Simulation summary

| Compound | Symmetry | Functional | Result |
|---|---|---|---|
| WRh2Zn2 | Cmmm, No. 65 | r2SCAN | real part of the dielectric function at 633 nm -4.6; imaginary dielectric function ε2(633 nm) 33 |
| Sr2Pt5Si3 | Ibam, No. 72 | r2SCAN | real part of the dielectric function at 633 nm -7.9; imaginary dielectric function ε2(633 nm) 15 |
| Mg3FeO4 | P21/m, No. 11 | r2SCAN+U | B/G 1.67; compressional wave velocity 8.32 km/s; transverse sound velocity 4.80 km/s; Debye-averaged speed of sound 5.33 km/s; Debye temperature 748 K; minimum lattice thermal conductivity 2.2 W/(m K) |
| La2Cu3Zn2 | Cmcm, No. 63 | r2SCAN | atomic volume 19.8 Å3/atom |
| Ti2VIr | P42/mmc, No. 131 | r2SCAN | electron occupation of the 3d subshell per titanium atom 3.0; occupied Ti 3d band center relative to the Fermi level -1.66 eV; electron occupation of the 3d subshell per vanadium atom 3.9; occupied V 3d band center relative to the Fermi level -1.48 eV; electron occupation of the 5d subshell per iridium atom 7.9; occupied Ir 5d band center relative to the Fermi level -3.42 eV |
| NaSrTaS4 | P21/m, No. 11 | r2SCAN+rVV10 | electron mass parallel to the b-axis 0.66 m_0; electron effective mass me* at 15° from c 0.94 m_0; mn* at 15° to the bc-plane normal 3.9 m_0 |
| NiRuZnSn | F-43m, No. 216 | r2SCAN | g(EF) 0.46 per eV per atom |
| V6NiGa | Pm-3 | r2SCAN | volume scaling exponent of the magnetic moment 1.63; bulk modulus of elasticity 194 GPa |